| Compound | Space group | Functional | Average electron effective mass [m_e] |
|---|---|---|---|
| calcium scandium tantalum oxide (Ca2ScTaO6) | R-3 | r2SCAN+D3(BJ)-ATM | 0.82 |
| Zn4Se3Te | P3m1 | r2SCAN meta-GGA | 0.13 |
| sodium calcium phosphide (NaCaP) | F-43m | r2SCAN meta-GGA | 0.66 |
| silver calcium gallium selenide (AgCa2GaSe4) | I-42m | r2SCAN meta-GGA | 0.23 |